Al3Nb (No. 139), D022 structure, uniaxial tension along [001] at a constant hydrostatic pressure of 4 GPa, all other stress components relaxed, stress and strain measured from the hydrostatic state | r2SCAN meta-GGA | minimum phonon frequency over q-points commensurate with a small supercell at a tensile strain of 15% (excluding acoustic modes at Γ, imaginary given as negative): 1.91 THz
HfSi2 (No. 63), C49 phase (c < a < b setting), uniaxial tension along [001], lateral stresses relaxed | r2SCAN meta-GGA | minimum phonon frequency over q-points commensurate with a small supercell at a tensile strain of 10% (excluding acoustic modes at Γ, imaginary given as negative): 1.31 THz
KO3Ta (No. 221), cubic perovskite, [100] uniaxial-stress tensile loading, transverse and shear stresses relaxed | r2SCAN meta-GGA (remark: past the first instability in r2SCAN) | minimum phonon frequency over q-points commensurate with a small supercell at a tensile strain of 1% (excluding acoustic modes at Γ, imaginary given as negative): -3.83 THz | minimum phonon frequency over q-points commensurate with a small supercell at a tensile strain of 2.5% (excluding acoustic modes at Γ, imaginary given as negative): -6.47 THz | minimum phonon frequency over q-points commensurate with a small supercell at a tensile strain of 5% (excluding acoustic modes at Γ, imaginary given as negative): -9.34 THz | minimum phonon frequency over q-points commensurate with a small supercell at a tensile strain of 10% (excluding acoustic modes at Γ, imaginary given as negative): -12.60 THz | minimum phonon frequency over q-points commensurate with a small supercell at a tensile strain of 17.5% (excluding acoustic modes at Γ, imaginary given as negative): -14.63 THz
CdSe (P63mc), wurtzite structure, in shear on (10-10) along [-12-10], other stresses relaxed | r2SCAN meta-GGA | frequency of the softest non-translational phonon mode in a small supercell under 24.5% shear strain (negative values denote imaginary modes): 0.76 THz
Si3Ti5 (No. 193), Mn5Si3-type, uniaxial tension along [10-10], other stress components relaxed | r2SCAN meta-GGA (remark: past the first instability in r2SCAN) | softest optical mode frequency at Γ, 20% tensile strain, imaginary values negative: -1.66 THz | softest optical mode frequency at Γ, 22.5% tensile strain, imaginary values negative: -2.52 THz